First-principles data

At the PET-OMAD-S (machine-learned potential) level, ScAlN₂ in P3m1 (+1.2% equibiaxial strain in (0001)) shows an energy relative to the unstrained structure of 2.214 meV atom⁻¹ and an average in-plane normal stress (+ tensile, − compressive) of 2.152 GPa.

At the PET-MAD-S 1.6 (machine-learned potential) level, ZnO in F4̄3m (-2.4% [110] uniaxial strain) shows an energy relative to the unstrained structure of 2.529 meV atom⁻¹ and an applied uniaxial stress (σ > 0 for tension) of -2.813 GPa.

According to PET-OMAD-S+D3(BJ) (machine-learned potential), antiperovskite Sr₃NSb ((111) in-plane biaxial strain of +2.4%, no out-of-plane cell relaxation) has an energy relative to the unstrained structure of 11.62 meV atom⁻¹ and an average in-plane normal stress (+ tensile, − compressive) of 2.840 GPa.

At the SevenNet-l3i5 (machine-learned potential) level, α-BeSO₄ (-1% equibiaxial strain in (001)) shows an energy relative to the unstrained structure of 0.348 meV atom⁻¹ and an average in-plane normal stress (+ tensile, − compressive) of -0.450 GPa.

At the LDA level, wurtzite ZnS (+1.6% [0001] uniaxial strain) shows an energy relative to the unstrained structure of 1.835 meV atom⁻¹ and an applied uniaxial stress (σ > 0 for tension) of 1.996 GPa.

At the rigid-ion Morse (force field) level, rutile SnO₂ in P4₂/mnm (-1% equibiaxial strain in (001)) shows an energy relative to the unstrained structure of 3.069 meV atom⁻¹ and an average in-plane normal stress (+ tensile, − compressive) of -4.191 GPa.

At the PBEsol level, TiCd in P4/nmm (+3% biaxial strain in the (001) plane, other dimensions held) (remark: doubtful) shows an energy relative to the unstrained structure of 21.27 meV atom⁻¹.

At the PBEsol level, hexagonal Na₃P (+1% equibiaxial strain in (0001)) shows an energy relative to the unstrained structure of 0.347 meV atom⁻¹ and an average in-plane normal stress (+ tensile, − compressive) of 0.698 GPa.

At the PET-OMat-S (machine-learned potential) level, InAl2PAs2 in P3m1 (-2.25% uniaxial strain along [1-100], other dimensions held) shows an energy relative to the unstrained structure of 4.416 meV atom⁻¹ and an applied uniaxial stress (σ > 0 for tension) of -2.634 GPa.

At the MEAM (force field) level, Li in Im3̄m (+1.6% equibiaxial strain in (001)) shows an energy relative to the unstrained structure of 1.362 meV atom⁻¹ and an average in-plane normal stress (+ tensile, − compressive) of 0.400 GPa.

According to PW91, GaSb (+3% axial strain along [001] at fixed cross-section) has an energy relative to the unstrained structure of 5.544 meV atom⁻¹ and an applied uniaxial stress (σ > 0 for tension) of 2.141 GPa.

According to PW91, galena (PbS) (+1.5% equibiaxial strain in (111)) has an energy relative to the unstrained structure of 2.884 meV atom⁻¹ and an average in-plane normal stress (+ tensile, − compressive) of 1.166 GPa.